First-principles data

| formula | case | functional | remark | C_Q (e²qQ/h) of ⁶⁷Zn [MHz] |
|---|---|---|---|---|
| InGaZnO₄ with an amorphous structure | Zn atom (bonded to 4 O at 1.86 to 2.11 Å), defect-free, quenched sample 7 | r²SCAN with semicore states | such values missed their lab check; a learned potential made the glass | -29.6 |